Computed values

We ran r²SCAN, static, by perturbation theory on PbHB2O4F [P1] and found that its powder average of the second-order non-linear coefficient d at zero frequency is 3.10 pm/V and its max. static d_eff (all polarizations parallel) is 6.13 pm/V.